{"compound": "NiO6TeTi", "space_group": "P4_2nm", "system": "gap: HSE06, wavelength: 262, period: 106, width: 32, height: 158", "method": "Meep, on r2SCAN+U with the gap of HSE06", "wire-grid polarizer extinction ratio at 262 nm [dB]": 13.5, "transmittance of the wire-grid polariser at a wavelength of 262 nm [%]": 61}